First-principles data

We ran HSE12s on the orthorhombic CsNa2F3 (010) surface in Immm, no. 71 (slab thickness = 4.6 Å) and found that its calculated minimum direct band gap is 7.381 eV. When Bi_Si in trigonal Fe2Si in P-3m1, no. 164 (site fraction 1/12) is calculated with HSE06, the electronic density of states near the Fermi level (within about 0.4 eV) is 0.366 states/eV per atom, the spin polarisation near the Fermi level is -47.10 %, the total magnetic moment per cell is 57.35 μB and the highest spin magnetic moment among all atomic sites is 3.050 μB. When monoclinic RhPoBr in C2/m, no. 12 is calculated with HSE06+D3, the calculated minimum direct band gap is 1.445 eV. When a neutral Te vacancy in Pb2SeTe in P4/nmm (32-atom cell) is calculated with r2SCAN, the total magnetic moment per cell is 0.000 μB and the highest spin magnetic moment among all atomic sites is 0.000 μB. When Ni_Ir in rhombohedral LiSr3IrO6 in R-3c, no. 167 (site fraction 1/4) is calculated with r2SCAN, the cell length a is 9.589 Å, the unit cell dimension c is 11.10 Å, the mean dopant-site bond length (CN = 6) is 1.918 Å and the change in cell volume per atom is -1.010 %. When the monoclinic Ti2Nb3N5 (001) surface in C2/m, no. 12 (slab thickness = 14.5 Å) is calculated with r2SCAN, the mean distance to the closest neighbouring atom is 2.073 Å, the slab thickness d between the centres of the outermost atoms is 13.64 Å and the minimum distance between any two atoms is 1.907 Å. We ran LDA on Ga_Sn in hexagonal Hf6MnSn2 in P-62m, no. 189 (site fraction 1/6) and found that its electronic density of states near the Fermi level (within about 0.4 eV) is 0.903 states/eV per atom. When monoclinic Ca2SnSiO6 in C2/m, no. 12 is calculated with PBEsol (remark: doubtful: the cell and its end members may not have kept one structure), the energy relative to the composition-weighted average of CaSnO3 and CaSiO3 in their Cmcm forms is 44.42 meV atom⁻¹. When a neutral Zr-on-Pd antisite in Zr2PtPdCu2In2 in P-4m2 (32-atom cell, from the pure elements) is calculated with PBEsol, the ΔEf is 2.84 eV. When a slab model of the (100) surface of VWRu (thickness ≈ 8 Å) is calculated with rev-vdW-DF2, the electronic density of states near the Fermi level (within about 0.2 eV) is 0.998 states/eV per atom. When rhombohedral La2Sc3 in R-3m, no. 166 is calculated with r2SCAN, the cell length a is 3.480 Å and the unit cell dimension c is 41.37 Å. We ran r2SCAN on the orthorhombic Pd5Zn2Si (100) surface in Pbam, no. 55 (slab thickness = 13.4 Å) and found that its calculated bandgap energy is 0.00 eV.